Relaxed structures from a DFT study of Ta on Zn's site in Zn4SeS3 (P-43m)

They can include metastable forms and reference structures, such as a clean host or a free molecule. Learned potentials proposed many of the starting structures, and made any amorphous part.

A periodic cell (S36Se12TaZn47, charge -1, atomic moments summing to 1.3 μB), relaxed in r2SCAN:
96
Lattice="5.4591 10.9182 5.4591 5.4591 5.4591 -10.9182 -5.4591 10.9182 -5.4591" pbc="T T T"
Se 0.055 16.416 -16.321
Ta 1.574 17.932 -14.714
Zn 1.835 19.96 -12.796
Zn 1.358 14.835 -12.282
Se 0.015 10.916 -10.921
Se 5.468 10.889 -10.906
S 2.755 13.607 -10.896
Se 0.022 16.36 -10.934
S 2.753 19.119 -10.734
Zn 3.951 9.536 -9.582
Zn 4.139 15.038 -9.599
Zn 1.416 12.309 -9.502
Zn -1.377 14.974 -9.531
Zn 1.41 17.769 -9.486
Zn 4.072 20.445 -9.453
S 5.204 8.19 -8.161
S 2.722 10.92 -8.178
S 0.016 13.649 -8.194
S 5.454 13.651 -8.224
S 2.75 16.34 -8.204
S 5.489 19.08 -8.19
S 2.709 21.854 -8.176
S 5.425 24.508 -8.205
Zn 1.406 9.498 -6.867
Zn -1.37 12.287 -6.903
Zn 1.446 14.961 -6.861
Zn 6.859 14.953 -6.891
Zn 4.061 17.76 -6.894
Zn 1.389 20.418 -6.888
Zn 6.847 20.418 -6.882
Zn 3.948 6.772 -6.81
Zn 4.153 12.257 -6.835
Zn 4.029 23.212 -6.849
Se 5.597 10.79 -5.613
Se 0.002 10.896 -5.463
S 2.767 13.607 -5.494
S 8.188 13.649 -5.467
S -2.642 13.7 -5.496
Se 0.048 16.413 -5.513
Se 5.452 16.351 -5.483
S 2.744 19.104 -5.483
S 8.158 19.067 -5.499
S 2.709 8.176 -5.437
Zn 1.4 6.826 -4.06
Zn -1.35 9.383 -4.135
Zn 4.146 9.563 -4.142
Zn 6.811 12.243 -4.142
Zn 1.453 12.294 -4.072
Zn 4.056 14.947 -4.081
Zn 9.52 14.962 -4.078
Zn 6.85 17.736 -4.077
Zn 1.421 17.782 -4.069
Zn 4.07 20.419 -4.085
Zn -1.316 15.035 -4.048
S 2.758 10.878 -2.763
S 5.447 13.597 -2.767
S 0.118 13.687 -2.787
S 2.746 16.366 -2.753
S -2.66 16.465 -2.776
S 2.74 5.436 -2.737
S 0.025 8.146 -2.723
S 5.437 8.18 -2.74
S -2.699 10.642 -2.722
S 8.148 16.315 -2.741
S 0.018 19.116 -2.739
S 5.474 19.092 -2.749
S 2.737 21.815 -2.742
Zn -1.857 12.744 -1.887
Zn 1.393 4.05 -1.427
Zn -1.388 6.83 -1.399
Zn 4.044 6.874 -1.414
Zn 1.357 9.584 -1.372
Zn 4.045 12.291 -1.425
Zn 6.82 14.908 -1.426
Zn 1.441 14.966 -1.384
Zn 4.081 17.743 -1.439
Zn -1.376 17.793 -1.385
Zn 1.389 20.442 -1.4
Se -0.114 11.036 -0.158
S 2.721 19.049 -0.055
S 2.713 8.203 -0.029
Se 5.457 10.902 -0.014
S 2.747 13.621 0.007
S 8.181 13.64 0.009
Se 5.464 16.347 -0.014
Se 0.002 16.352 -0.002
Zn 1.336 12.247 1.321
Zn 1.413 6.877 1.396
Zn 4.047 9.502 1.384
Zn 6.856 12.289 1.391
Zn 4.057 14.954 1.394
Zn 1.398 17.741 1.385
S 2.72 10.906 2.704
S 5.46 13.62 2.729
S 2.737 16.361 2.726
Zn 4.062 12.269 4.054

A periodic cell (S36Se12TaZn47, charge +2, atomic moments summing to 0.7 μB), relaxed in r2SCAN:
96
Lattice="5.4591 10.9182 5.4591 5.4591 5.4591 -10.9182 -5.4591 10.9182 -5.4591" pbc="T T T"
Zn 1.33 14.889 -12.239
Se 0.011 10.906 -10.909
S 2.74 13.639 -10.908
Se 0.009 16.385 -10.902
S 2.733 19.102 -10.9
Zn 3.985 9.591 -9.584
Zn 1.403 12.307 -9.511
Zn -1.416 14.963 -9.53
Zn 4.058 14.983 -9.501
Zn 1.409 17.775 -9.488
Zn 4.077 20.436 -9.492
S 5.471 8.221 -8.192
S 2.731 10.92 -8.171
S 5.463 13.649 -8.19
S 0.004 13.661 -8.191
S 2.73 16.372 -8.182
S 5.461 19.087 -8.185
S 2.729 21.822 -8.187
S 5.457 24.537 -8.186
Zn 1.39 9.504 -6.876
Zn -1.319 12.25 -6.938
Zn 4.075 12.331 -6.856
Zn 6.848 14.972 -6.854
Zn 4.055 17.77 -6.852
Zn 1.391 20.422 -6.87
Zn 6.845 20.428 -6.872
Zn 3.981 6.791 -6.78
Zn 6.928 9.583 -6.788
Zn 1.412 14.98 -6.848
Zn 4.05 23.196 -6.845
Se 0.009 5.446 -5.451
S 2.728 8.199 -5.458
Se 0.017 10.926 -5.451
Se 5.457 10.923 -5.455
S 2.729 13.638 -5.466
S 8.194 13.647 -5.459
Se 0.007 16.383 -5.462
Se 5.447 16.362 -5.465
S 2.719 19.098 -5.465
S 8.179 19.092 -5.454
S 2.73 24.557 -5.468
Se -5.439 10.884 -5.438
S -2.728 13.679 -5.446
Zn 1.406 6.845 -4.059
Zn -1.32 9.43 -4.131
Zn 4.072 9.519 -4.052
Zn 1.433 12.316 -4.052
Zn 4.051 14.963 -4.07
Zn 6.82 17.761 -4.067
Zn 4.058 20.412 -4.082
Ta -4.03 12.328 -4.03
Zn 6.869 12.312 -4.047
Zn 9.46 14.915 -3.991
Zn -1.325 15.042 -3.992
Zn 1.414 17.772 -4.05
S 2.747 5.46 -2.729
S 0.011 8.179 -2.721
S 5.453 8.178 -2.733
S -2.73 10.875 -2.732
S 2.738 10.91 -2.733
S 0.021 13.643 -2.728
S 5.455 13.638 -2.742
S -2.718 16.393 -2.72
S 2.733 16.362 -2.732
S 8.174 16.379 -2.729
S 0.002 19.107 -2.725
S 5.452 19.099 -2.73
S 2.731 21.838 -2.745
Zn 1.341 4.125 -1.472
Zn 1.467 20.375 -1.459
Zn -1.413 6.852 -1.415
Zn 4.064 6.871 -1.387
Zn 1.419 9.521 -1.405
Zn 4.068 12.309 -1.409
Zn 1.43 14.976 -1.383
Zn 6.838 14.952 -1.402
Zn 4.075 17.738 -1.412
Zn -1.375 17.78 -1.376
Zn -1.312 12.395 -1.315
Se 0.009 5.476 0.005
S 2.729 8.189 0.002
Se 0.008 10.897 0.004
Se 5.454 10.902 -0.014
S 2.737 13.627 0.001
Se 0.002 16.357 0.001
S 2.733 19.078 -0.004
Zn 1.411 6.876 1.41
Zn 4.065 9.512 1.387
Zn 1.41 12.313 1.408
Zn 6.853 12.301 1.36
Zn 4.047 14.968 1.385
Zn 1.399 17.743 1.398
S 2.742 10.901 2.74
S 5.466 13.633 2.719
S 2.732 16.363 2.731
Zn 4.004 12.371 4.002

A periodic cell (S36Se12TaZn47, atomic moments summing to 1.9 μB), relaxed in r2SCAN:
96
Lattice="5.4591 10.9182 5.4591 5.4591 5.4591 -10.9182 -5.4591 10.9182 -5.4591" pbc="T T T"
Ta 1.211 18.038 -14.731
S 0.005 13.646 -13.647
Zn 4.056 12.313 -12.316
Zn 1.416 14.975 -12.331
S 2.73 13.648 -10.923
Se 0.011 16.377 -10.914
Se 5.456 16.383 -10.916
S 2.745 19.104 -10.898
Zn 3.961 9.615 -9.572
Zn 1.371 12.348 -9.528
Zn 6.864 12.32 -9.507
Zn -1.41 14.98 -9.527
Zn 4.058 14.98 -9.525
Zn 1.406 17.78 -9.502
Zn 4.07 20.448 -9.509
S 2.677 10.965 -8.177
S 5.453 13.648 -8.191
S -0.012 13.666 -8.198
S 2.731 16.373 -8.185
S 5.457 19.1 -8.19
S 2.731 21.842 -8.184
S 5.212 8.43 -7.957
Zn 1.375 9.523 -6.859
Zn -1.395 12.308 -6.881
Zn 4.05 12.327 -6.855
Zn 1.388 14.979 -6.864
Zn 6.851 14.975 -6.863
Zn 4.059 17.772 -6.859
Zn 1.39 20.439 -6.866
Zn 6.849 20.43 -6.874
Zn 4.06 23.243 -6.861
Zn 3.968 6.811 -6.768
Zn 6.922 9.586 -6.785
Se -0.001 5.457 -5.457
Se -5.386 10.925 -5.45
Se -0.007 10.92 -5.453
S -2.731 13.62 -5.478
S 2.716 13.651 -5.461
S 8.197 13.663 -5.456
Se -0.005 16.375 -5.458
Se 5.46 16.378 -5.455
S 2.721 19.1 -5.471
S 8.181 19.101 -5.469
Se 5.462 21.837 -5.468
S 2.676 8.199 -5.417
Se 5.458 10.96 -5.422
Zn -1.403 9.497 -4.074
Zn 4.05 9.524 -4.059
Zn 1.4 12.315 -4.051
Zn -1.415 14.959 -4.075
Zn 4.048 14.975 -4.07
Zn 9.549 14.987 -4.072
Zn 1.402 17.771 -4.059
Zn 6.862 17.775 -4.051
Zn 4.056 20.428 -4.082
Zn 1.371 6.851 -4.029
Zn 6.87 12.344 -4.036
S -2.733 10.91 -2.761
S -2.728 5.453 -2.726
S 2.731 5.462 -2.73
S -0.012 8.187 -2.717
S 5.451 8.19 -2.733
S 2.726 10.917 -2.721
S -0.007 13.646 -2.735
S 5.442 13.655 -2.725
S -2.711 16.392 -2.726
S 2.724 16.369 -2.733
S 8.187 16.363 -2.729
S -0.004 19.105 -2.746
S 5.454 19.104 -2.738
S 2.74 21.824 -2.747
Zn 1.411 4.043 -1.419
Zn 4.059 6.86 -1.395
Zn 1.387 9.519 -1.4
Zn -1.413 12.308 -1.419
Zn 4.054 12.316 -1.395
Zn 1.385 14.972 -1.407
Zn 6.843 14.97 -1.403
Zn -1.384 17.791 -1.392
Zn 4.059 17.764 -1.412
Zn 1.412 20.417 -1.429
Se 0.013 5.458 -0.003
S 2.721 8.19 -0.003
Se 5.46 10.922 0.001
S 2.717 13.645 -0.003
S 8.183 13.651 -0.005
Se 0.007 16.382 0.005
S 2.732 19.09 -0.017
Zn 4.054 9.517 1.389
Zn 1.409 12.312 1.41
Zn 6.867 12.315 1.405
Zn 4.047 14.972 1.388
Zn 1.412 17.778 1.405
S 2.74 10.913 2.741
S 5.453 13.647 2.719
Zn 4.086 12.303 4.071

A periodic cell (S18Se6TaZn23, atomic moments summing to 1.9 μB), relaxed in r2SCAN with forces of up to 0.17 eV/Å left:
48
Lattice="-5.4591 -5.4591 5.4591 -5.4591 5.4591 5.4591 -5.4591 0 -10.9182" pbc="T T T"
Zn -9.517 -1.407 -6.852
Zn -6.874 1.399 -6.861
S -8.168 -2.721 -5.455
Se -5.467 -0.004 -5.479
S -8.19 2.721 -5.45
Ta -9.653 -4.217 -4.192
Zn -6.848 -1.405 -4.056
Zn -9.515 1.378 -4.06
Zn -12.329 -1.41 -4.043
S -2.774 -0.016 -2.765
S -10.922 -2.724 -2.709
S -13.648 -0.01 -2.711
S -8.19 -0.013 -2.731
S -10.905 2.719 -2.727
S -5.461 2.712 -2.723
Zn -6.846 -4.052 -1.38
Zn -9.523 -1.399 -1.391
Zn -4.064 -1.422 -1.404
Zn -12.299 1.405 -1.393
Zn -6.868 1.385 -1.402
Zn -9.504 4.045 -1.386
S -8.194 -2.732 0
Se -10.925 -0.005 0.016
Se -5.473 -0.032 -0.013
S -8.195 2.701 0.004
Zn -9.542 -4.06 1.371
Zn -12.311 -1.416 1.421
Zn -6.871 -1.412 1.404
Zn -9.522 1.388 1.41
Zn -4.069 1.361 1.365
Zn -6.877 4.035 1.407
S -5.466 -2.735 2.736
S -8.199 -0.02 2.737
S -2.741 -0.013 2.723
S -10.922 2.715 2.729
S -5.468 2.674 2.699
S -13.616 -0.008 2.767
Zn -6.933 -4.023 3.996
Zn -4.032 3.984 4.002
Zn -9.538 -1.403 4.07
Zn -6.87 1.379 4.064
Se -5.66 5.273 5.283
S -8.199 -2.735 5.46
Se -10.932 -0.024 5.483
Se -5.467 -0.018 5.466
S -8.234 2.672 5.465
Zn -9.546 1.36 6.884
Zn -6.927 3.972 6.907

A periodic cell (S18Se6TaZn23, charge +3), relaxed in HSE06 with forces of up to 0.10 eV/Å left:
48
Lattice="-5.4591 -5.4591 5.4591 -5.4591 5.4591 5.4591 -5.4591 0 -10.9182" pbc="T T T"
Zn -6.967 1.286 -6.769
Se -10.908 0.017 -5.453
Se -5.448 0.007 -5.456
S -8.199 2.733 -5.462
Se -10.903 -5.445 -5.446
S -8.204 -2.752 -5.428
Ta -9.503 -4.061 -4.056
Zn -9.516 1.392 -4.056
Zn -6.755 -1.307 -3.928
S -10.876 -2.761 -2.754
S -8.184 0.029 -2.725
S -2.721 -0.008 -2.714
S -10.918 2.734 -2.739
S -5.454 2.726 -2.716
Zn -12.226 1.285 -1.506
Zn -4.054 -1.377 -1.377
Zn -6.836 1.41 -1.377
Zn -6.743 -3.941 -1.295
Zn -9.388 -1.314 -1.3
Zn -9.597 3.949 -1.29
S -8.191 -2.743 0.03
Se -10.902 0.011 0.007
Se -5.469 -0.008 0
S -8.163 2.733 0.005
Zn -12.203 -1.506 1.312
Zn -9.51 -4.065 1.44
Zn -6.859 -1.376 1.404
Zn -9.465 1.401 1.413
Zn -4.122 1.407 1.387
Zn -6.86 4.082 1.404
Zn -1.498 -1.482 1.476
S -5.455 -2.754 2.703
S -13.666 0.023 2.707
S -8.174 0.001 2.735
S -2.751 0.002 2.714
S -10.879 2.726 2.726
S -5.479 2.744 2.737
Zn -6.957 -3.955 3.967
Zn -9.514 -1.38 4.034
Zn -4.185 -1.326 3.96
Zn -3.988 3.975 3.96
Zn -6.864 1.402 4.051
Se -10.922 -0.027 5.442
S -8.175 2.737 5.446
S -8.221 -2.746 5.46
Zn -6.963 -1.317 6.724
Zn -9.534 1.402 6.797
S -8.207 0.002 8.166

A periodic cell (S18Se6TaZn23, charge +2, net moment 1 μB), relaxed in HSE06 with forces of up to 0.12 eV/Å left:
48
Lattice="-5.4591 -5.4591 5.4591 -5.4591 5.4591 5.4591 -5.4591 0 -10.9182" pbc="T T T"
Zn -6.928 1.329 -6.808
Se -5.44 0.014 -5.461
S -8.195 2.724 -5.469
S -8.189 -2.696 -5.447
Se -10.908 5.44 -5.44
Zn -9.516 1.388 -4.056
Ta -9.485 -4.063 -4.034
Zn -6.795 -1.334 -3.989
S -10.903 -2.697 -2.742
S -8.178 0.023 -2.723
S -2.715 -0.008 -2.712
S -10.925 2.728 -2.735
S -5.448 2.715 -2.725
Zn -12.267 1.327 -1.47
Zn -4.053 -1.388 -1.382
Zn -6.842 1.408 -1.383
Zn -6.785 -3.976 -1.338
Zn -9.441 -1.341 -1.344
Zn -9.566 3.978 -1.328
S -8.189 -2.735 0.012
Se -10.91 0.009 0.007
Se -5.463 -0.007 0.002
S -8.173 2.727 0.01
Zn -12.238 -1.485 1.341
Zn -9.497 -4.063 1.427
Zn -6.861 -1.387 1.402
Zn -1.466 -1.45 1.443
Zn -9.487 1.403 1.413
Zn -4.094 1.408 1.39
Zn -6.859 4.07 1.406
S -5.461 -2.744 2.714
S -13.636 -0.048 2.727
S -8.183 -0.002 2.73
S -2.744 0.004 2.716
S -10.896 2.736 2.725
S -5.469 2.736 2.732
Zn -6.916 -3.99 4.007
Zn -9.514 -1.392 4.037
Zn -4.136 -1.353 3.994
Zn -6.87 1.404 4.047
Zn -4.022 4.013 3.998
Se -10.924 -0.019 5.443
S -8.208 -2.736 5.457
Se -5.461 0.016 5.455
S -8.186 2.728 5.453
Zn -6.927 -1.344 6.782
Zn -9.536 1.404 6.822
S -8.21 0.007 8.173

A periodic cell (S18Se6TaZn23, charge +1, net moment 2 μB), relaxed in HSE06:
48
Lattice="-5.4591 -5.4591 5.4591 -5.4591 5.4591 5.4591 -5.4591 0 -10.9182" pbc="T T T"
Zn -6.904 1.371 -6.826
S -8.15 -2.685 -5.5
Se -5.443 0.01 -5.471
S -8.197 2.731 -5.454
Zn -9.518 1.389 -4.06
Ta -9.492 -4.038 -4.041
Zn -6.812 -1.355 -4.029
S -10.953 -2.689 -2.695
S -8.185 0.006 -2.729
S -2.727 -0.007 -2.731
S -10.912 2.733 -2.741
S -5.446 2.715 -2.725
Zn -6.809 -4.032 -1.356
Zn -9.484 -1.358 -1.357
Zn -4.058 -1.393 -1.394
Zn -12.28 1.372 -1.446
Zn -6.848 1.397 -1.393
Zn -9.533 4.008 -1.357
S -8.185 -2.731 0.003
Se -10.921 0.011 0.011
Se -5.458 -0.005 -0.002
S -8.178 2.717 0.009
Zn -9.504 -4.062 1.404
Zn -12.27 -1.451 1.379
Zn -6.86 -1.388 1.398
Zn -9.506 1.399 1.414
Zn -4.075 1.403 1.385
Zn -6.857 4.059 1.403
S -5.465 -2.733 2.72
S -8.186 -0.002 2.732
S -2.732 0.007 2.714
S -10.911 2.732 2.73
S -5.463 2.723 2.727
S -13.606 -0.039 2.766
Zn -6.895 -4.031 4.025
Zn -4.098 -1.362 4.009
Zn -4.046 4.026 4.025
Zn -9.516 -1.393 4.051
Zn -6.862 1.397 4.057
Se -5.485 5.437 5.433
S -8.196 -2.731 5.455
Se -10.912 -0.015 5.465
Se -5.458 0.002 5.459
S -8.191 2.723 5.453
Zn -6.906 -1.363 6.822
Zn -9.528 1.404 6.848
Zn -6.895 4.027 6.873
S -8.202 0.006 8.188

A periodic cell (S18Se6TaZn23, net moment 3 μB), relaxed in HSE06 with forces of up to 0.13 eV/Å left:
48
Lattice="-5.4591 -5.4591 5.4591 -5.4591 5.4591 5.4591 -5.4591 0 -10.9182" pbc="T T T"
Zn -9.488 -1.429 -6.879
Zn -6.929 1.318 -6.782
S -8.182 -2.78 -5.479
Se -10.889 -0.017 -5.48
Se -5.426 -0.031 -5.469
S -8.22 2.714 -5.442
Zn -6.851 -1.436 -4.09
Zn -9.524 1.383 -4.043
Ta -9.709 -3.811 -3.811
S -5.455 -2.726 -2.723
S -8.157 -0.015 -2.745
S -2.713 -0.014 -2.735
S -10.906 2.733 -2.749
S -11.159 -2.51 -2.507
Zn -6.863 -4.086 -1.432
Zn -4.048 -1.406 -1.403
Zn -12.292 1.392 -1.425
Zn -6.843 1.398 -1.411
Zn -9.48 4.043 -1.426
Zn -9.447 -1.343 -1.336
S -8.159 -2.749 0.002
Se -16.281 0.002 -0.003
Se -10.911 0.02 0.022
Se -5.457 -0.013 -0.014
S -8.167 2.722 -0.003
Zn -9.502 -4.075 1.393
Zn -12.296 -1.429 1.379
Zn -6.849 -1.402 1.402
Zn -9.514 1.416 1.407
Zn -4.057 1.385 1.383
Zn -6.837 4.055 1.389
S -10.893 -2.747 2.719
S -5.462 -2.738 2.727
S -13.638 -0.021 2.676
S -8.185 -0.001 2.719
S -2.721 -0.019 2.704
S -5.45 2.708 2.713
Zn -9.514 -1.406 4.044
Zn -6.827 -4.097 4.061
Zn -6.845 1.383 4.05
S -8.185 -2.756 5.431
Se -10.912 -0.005 5.438
S -8.166 2.723 5.446
Zn -6.94 -1.327 6.783
Zn -9.533 1.417 6.838
Zn -6.82 4.066 6.821
S -8.212 0.036 8.173
Zn -9.497 -1.423 9.485

A periodic cell (S18Se6TaZn23, charge -1, net moment 2 μB), relaxed in HSE06:
48
Lattice="-5.4591 -5.4591 5.4591 -5.4591 5.4591 5.4591 -5.4591 0 -10.9182" pbc="T T T"
Zn -6.851 -1.397 -9.497
Zn -9.53 -1.428 -6.826
Zn -6.95 1.337 -6.831
S -8.079 -2.691 -5.459
Se -5.374 0.053 -5.511
S -8.23 2.71 -5.477
Se -10.875 -5.396 -5.361
Se -10.928 -0.002 -5.438
Zn -6.749 -1.329 -4.049
Zn -9.528 1.411 -4.03
Ta -9.338 -3.889 -3.76
S -8.115 0.085 -2.765
S -11.185 -2.681 -2.723
S -2.699 -0.028 -2.679
S -10.959 2.694 -2.703
S -5.433 2.713 -2.715
Zn -7.317 -3.631 -1.841
Zn -9.095 -1.86 -1.838
Zn -4.039 -1.415 -1.362
Zn -12.264 1.275 -1.365
Zn -6.839 1.429 -1.369
Zn -9.515 3.949 -1.369
Se -10.763 -0.142 -0.147
Se -5.462 -0.014 0.032
S -8.17 2.703 0.053
S -8.131 -2.679 0.225
Zn -12.177 -1.479 1.257
Zn -6.812 4.133 1.35
Zn -9.552 1.31 1.356
Zn -4.088 1.411 1.416
Zn -9.455 -4.056 1.461
Zn -6.835 -1.356 1.534
S -13.565 -0.268 2.712
S -2.778 -0.04 2.735
S -10.814 2.758 2.688
S -5.475 2.757 2.74
S -5.448 -2.754 2.799
S -8.2 0.037 2.8
Zn -6.875 -4.068 4.112
Zn -9.62 -1.316 4.102
Zn -6.866 1.434 4.085
Zn -4.098 4.084 4.086
Se -11.067 0.141 5.34
S -8.271 -2.722 5.435
S -8.187 2.727 5.514
Zn -7.008 -1.34 6.798
Zn -9.623 1.364 6.813
S -8.263 0.029 8.195

A periodic cell (S18Se6TaZn23, charge -2, net moment 3 μB), relaxed in HSE06:
48
Lattice="-5.4591 -5.4591 5.4591 -5.4591 5.4591 5.4591 -5.4591 0 -10.9182" pbc="T T T"
Zn -9.478 -1.485 -6.767
Zn -6.956 1.314 -6.839
S -8.07 -2.774 -5.453
Se -5.366 0.024 -5.524
S -8.23 2.697 -5.477
Se -10.921 -0.023 -5.432
Se -10.873 -5.386 -5.349
Zn -6.782 -1.378 -4.089
Zn -12.294 4.068 -4.052
Zn -9.525 1.416 -4.031
Ta -9.473 -3.794 -3.67
S -8.087 0.099 -2.788
S -11.32 -2.588 -2.653
S -2.693 -0.053 -2.681
S -10.936 2.708 -2.713
Zn -7.392 -3.609 -1.89
Zn -9.141 -1.806 -1.791
Zn -4.046 -1.432 -1.371
Zn -12.243 1.3 -1.352
Zn -6.826 1.433 -1.384
Zn -9.444 4.004 -1.44
Zn -15.005 -1.35 -1.348
Se -10.73 -0.151 -0.158
Se -5.46 -0.019 0.032
S -8.162 2.708 0.036
S -8.098 -2.695 0.256
Zn -12.169 -1.479 1.257
Zn -9.549 1.32 1.346
Zn -6.799 4.113 1.346
Zn -9.445 -4.085 1.444
Zn -4.073 1.398 1.423
Zn -6.825 -1.359 1.557
S -13.54 -0.244 2.621
S -10.861 -2.764 2.734
S -2.79 -0.068 2.736
S -10.828 2.742 2.687
S -5.456 2.755 2.744
S -5.444 -2.747 2.823
S -8.194 0.048 2.801
Zn -6.86 -4.093 4.122
Zn -9.618 -1.322 4.093
Zn -6.841 1.427 4.094
Se -11.059 0.13 5.342
S -8.28 -2.734 5.418
S -8.186 2.72 5.508
Zn -7.057 -1.326 6.792
Zn -9.635 1.374 6.822
S -8.276 0.067 8.201

A periodic cell (S18Se6TaZn23, charge -3, net moment 2 μB), relaxed in HSE06 with forces of up to 0.18 eV/Å left:
48
Lattice="-5.4591 -5.4591 5.4591 -5.4591 5.4591 5.4591 -5.4591 0 -10.9182" pbc="T T T"
Zn -6.862 1.387 -6.919
Zn -9.528 -1.304 -6.838
S -8.113 -2.437 -5.48
Se -5.329 0.103 -5.534
S -8.222 2.672 -5.542
Zn -6.736 -1.246 -4.089
Zn -9.544 1.484 -3.998
Zn -12.235 4.019 -4.001
Ta -9.107 -4.11 -3.887
S -11.076 -2.785 -2.931
S -8.109 0.109 -2.773
S -2.663 -0.008 -2.693
S -11.019 2.616 -2.665
Zn -7.264 -3.612 -1.917
Zn -9.088 -1.922 -1.947
Zn -4.007 -1.415 -1.399
Zn -6.819 1.472 -1.418
Zn -9.616 3.864 -1.383
Zn -12.937 0.73 -0.484
Se -10.631 -0.236 -0.261
Se -5.447 -0.008 -0.014
Se -16.321 0.014 0.065
S -8.166 2.685 0.051
S -8.042 -2.723 0.192
Zn -12.366 -1.248 1.131
Zn -9.553 1.24 1.287
Zn -6.816 4.136 1.305
Zn -4.058 1.417 1.359
Zn -9.43 -4.01 1.453
Zn -6.806 -1.366 1.507
S -10.749 2.781 2.611
S -10.894 -2.719 2.685
S -2.745 0.006 2.672
S -5.505 2.718 2.677
S -5.415 -2.724 2.809
S -8.184 0.015 2.78
S -13.49 -0.375 2.934
Zn -4.129 4.039 4.041
Zn -6.826 -4.063 4.132
Zn -9.625 -1.35 4.062
Zn -6.894 1.443 4.074
S -8.242 -2.695 5.41
Se -10.99 0.141 5.361
Se -5.499 0.065 5.485
S -8.187 2.743 5.514
Zn -6.967 -1.324 6.839
Zn -9.566 1.351 6.868
S -8.252 -0.001 8.225

A periodic cell (S18Se6TaZn23, charge +3), relaxed in DD-RSH-CAM with forces of up to 0.19 eV/Å left:
48
Lattice="-5.4591 -5.4591 5.4591 -5.4591 5.4591 5.4591 -5.4591 0 -10.9182" pbc="T T T"
Zn -6.963 1.294 -6.773
Se -10.906 0.015 -5.451
Se -5.449 0.009 -5.459
S -8.199 2.737 -5.461
Se -10.9 -5.44 -5.443
S -8.205 -2.752 -5.427
Ta -9.502 -4.058 -4.055
Zn -9.515 1.395 -4.056
Zn -6.759 -1.31 -3.934
S -10.874 -2.761 -2.755
S -8.186 0.027 -2.726
S -2.72 -0.01 -2.712
S -10.918 2.739 -2.741
S -5.455 2.724 -2.716
Zn -12.23 1.293 -1.503
Zn -4.055 -1.38 -1.379
Zn -6.837 1.407 -1.378
Zn -6.748 -3.945 -1.301
Zn -9.393 -1.318 -1.303
Zn -9.592 3.954 -1.295
S -8.193 -2.747 0.029
Se -10.905 0.013 0.006
Se -5.47 -0.011 0
S -8.162 2.734 0.004
Zn -12.208 -1.5 1.319
Zn -9.51 -4.068 1.441
Zn -6.859 -1.382 1.404
Zn -9.463 1.399 1.411
Zn -4.125 1.407 1.389
Zn -6.859 4.082 1.404
Zn -1.496 -1.476 1.471
S -5.453 -2.758 2.703
S -13.668 0.027 2.705
S -8.173 -0.003 2.736
S -2.75 0.005 2.713
S -10.879 2.724 2.722
S -5.48 2.745 2.74
Zn -6.954 -3.958 3.971
Zn -9.513 -1.384 4.036
Zn -4.179 -1.331 3.963
Zn -3.991 3.98 3.964
Zn -6.864 1.399 4.052
Se -10.923 -0.027 5.44
S -8.174 2.737 5.445
S -8.22 -2.749 5.464
Zn -6.959 -1.321 6.732
Zn -9.532 1.402 6.795
S -8.207 0.004 8.167

A periodic cell (S18Se6TaZn23, charge +2, net moment 1 μB), relaxed in DD-RSH-CAM:
48
Lattice="-5.4591 -5.4591 5.4591 -5.4591 5.4591 5.4591 -5.4591 0 -10.9182" pbc="T T T"
Zn -6.92 1.339 -6.812
Se -10.915 0.014 -5.459
Se -5.441 0.02 -5.467
S -8.193 2.732 -5.47
S -8.194 -2.694 -5.439
Se -10.906 5.439 -5.433
Zn -9.519 1.396 -4.06
Ta -9.484 -4.056 -4.031
Zn -6.79 -1.327 -3.993
S -10.9 -2.696 -2.75
S -8.184 0.024 -2.727
S -2.712 -0.01 -2.709
S -10.926 2.734 -2.734
S -5.447 2.715 -2.721
Zn -12.272 1.338 -1.464
Zn -4.058 -1.39 -1.386
Zn -6.841 1.402 -1.381
Zn -6.785 -3.985 -1.338
Zn -9.447 -1.336 -1.339
Zn -9.566 3.981 -1.326
S -8.193 -2.739 0.009
Se -10.918 0.016 0.005
Se -5.464 -0.011 0.002
S -8.173 2.725 0.008
Zn -12.233 -1.483 1.341
Zn -9.498 -4.069 1.429
Zn -6.859 -1.391 1.401
Zn -1.468 -1.448 1.438
Zn -9.487 1.397 1.411
Zn -4.099 1.404 1.39
Zn -6.858 4.068 1.403
S -5.457 -2.75 2.716
S -13.642 -0.044 2.717
S -8.181 -0.006 2.731
S -2.74 0.008 2.718
S -10.9 2.731 2.719
S -5.47 2.736 2.734
Zn -6.908 -4 4.017
Zn -9.513 -1.393 4.043
Zn -4.136 -1.349 3.993
Zn -4.027 4.016 3.999
Zn -6.865 1.399 4.05
Se -10.927 -0.023 5.441
S -8.186 2.727 5.449
S -8.205 -2.742 5.462
Zn -6.927 -1.343 6.781
Zn -9.537 1.398 6.815
S -8.209 0.01 8.177

A periodic cell (S18Se6TaZn23, charge +1, net moment 2 μB), relaxed in DD-RSH-CAM with forces of up to 0.13 eV/Å left:
48
Lattice="-5.4591 -5.4591 5.4591 -5.4591 5.4591 5.4591 -5.4591 0 -10.9182" pbc="T T T"
Zn -6.904 1.372 -6.826
S -8.148 -2.682 -5.5
Se -10.918 0.002 -5.458
Se -5.444 0.01 -5.472
S -8.197 2.732 -5.455
Zn -9.516 1.39 -4.061
Ta -9.495 -4.04 -4.043
Zn -6.811 -1.354 -4.028
S -10.953 -2.686 -2.693
S -8.185 0.006 -2.729
S -2.727 -0.009 -2.731
S -10.91 2.734 -2.743
S -5.445 2.715 -2.724
Zn -6.808 -4.034 -1.356
Zn -9.485 -1.356 -1.355
Zn -4.059 -1.394 -1.394
Zn -12.28 1.374 -1.446
Zn -6.849 1.398 -1.393
Zn -9.533 4.008 -1.358
S -8.185 -2.732 0.002
Se -10.923 0.013 0.012
Se -5.459 -0.005 -0.002
S -8.178 2.717 0.009
Zn -9.505 -4.062 1.404
Zn -12.27 -1.452 1.379
Zn -6.859 -1.39 1.397
Zn -9.507 1.399 1.412
Zn -4.076 1.403 1.386
Zn -6.857 4.058 1.402
S -5.463 -2.733 2.721
S -8.186 -0.003 2.731
S -2.73 0.007 2.713
S -10.911 2.731 2.729
S -5.465 2.722 2.729
S -13.604 -0.039 2.766
Zn -6.895 -4.031 4.024
Zn -4.098 -1.36 4.01
Zn -4.047 4.026 4.026
Zn -9.514 -1.395 4.051
Zn -6.864 1.396 4.058
Se -5.487 5.436 5.431
S -8.196 -2.732 5.456
Se -10.91 -0.016 5.465
S -8.192 2.724 5.453
Zn -6.907 -1.362 6.823
Zn -9.528 1.403 6.848
Zn -6.893 4.027 6.872
S -8.203 0.006 8.191
